{"compound": "5-layer stack of MoS2 in AbA BcB CaC BcB CbC stacking", "system": "sites labeled bottom to top, uppercase for anions and lowercase for cations", "method": "r2SCAN+rVV10", "remark": "not checked against measurements", "binding energy per pair of adjacent layers [meV Å⁻²]": 22.19, "ΔV (top vacuum − bottom vacuum) [mV]": -55.6, "out-of-plane polarization P_2D (positive upward) [pC/m]": -0.492}
{"compound": "SiCl3OH adsorbate on Mo3Si(110), Si-terminated", "method": "r2SCAN+rVV10//rev-vdW-DF2", "remark": "the same calculation in rev-vdW-DF2 missed its lab check", "E_ad (negative = bound) [eV]": -0.66, "ΔE_form (ref. H2O(g), SiH4(g), HCl(g), H2(g)) [eV]": -4.14}